GFN1-xTB (tight binding) predicts that tetragonal PtS (sheared by +5.4% between the [110] and [001] axes) (remark: doubtful: it relaxed to a cell whose proportions differ from the given one's by over 8%) has a calculated band gap of 0.00 eV. Experiment gives unstrained PtS (P42/mmc) a band gap of 0.64 eV (thermal gap). PBEsol predicts that PdNiGeSi [P4mm] (-0.8% biaxial strain in the (100) plane) has a calculated band gap of 0.00 eV. HSE06 gives As₂CdSrZn [P3m1, #156] a calculated band gap of 0.96 eV. PBE+D3 gives C₇Ge [P-6m2, #187] (lattice parameters set to SiC₇ values) a calculated band gap of 0.00 eV. r2SCAN gives Re2PtGa [Pmmm] a calculated band gap of 0.00 eV. LDA (VWN) predicts that AgAuCuSn [F-43m, #216] has a calculated band gap of 0.00 eV. r2SCAN predicts that a 2D slab of BiScSeTe₂ (uniaxial strain of +4.8% parallel to the shortest primitive vector, no Poisson relaxation) has a calculated band gap of 0.97 eV. r2SCAN predicts that alpha-CsI₃Sn [Pm-3m, #221] has a calculated band gap of 0.51 eV.